## Al6 Ga3 Hf2 Zr1 [Fmmm, orthorhombic]
hybrid DFT (HSE06) results
theoretical E_gap: 0.00 eV